Simulation summary

With detailed balance with unit sticking on rev-vdW-DF2, we obtain for SiH2F2/Mo(111) (remark: this method missed its lab check on binding energies; some starts fell apart, so it may be short-lived) a log₁₀ of the desorption rate coefficient in s⁻¹ at 200 °C of 1.0, a log₁₀ of the desorption rate coefficient in s⁻¹ at 300 °C of 3.6 and a log₁₀ of the desorption rate coefficient in s⁻¹ at 400 °C of 5.5.
Calculations on (CH3)2NNH2/Ru(0001) with detailed balance with unit sticking on rev-vdW-DF2 (remark: this method missed its lab check on binding energies) yield a log₁₀ of the desorption rate coefficient in s⁻¹ at 200 °C of -0.5, a log₁₀ of the desorption rate coefficient in s⁻¹ at 300 °C of 2.6 and a log₁₀ of the desorption rate coefficient in s⁻¹ at 400 °C of 4.8.